Simulation summary

TaSiC2 (P3m1), (11-20) surface, 8.0 Å film
functional: GGA-PBEsol
electron affinity χ: 4.2 eV